Computed values

When AgMgInSe3 (Cm) is calculated with DD-RSH-CAM with spin-orbit coupling, the computed bandgap is 1.75 eV.